| Compound | Space group | Method | First-shell ⟨d⟩ at the Nb site [Å] |
|---|---|---|---|
| Nb2H | C2/m | r2SCAN | 1.934 |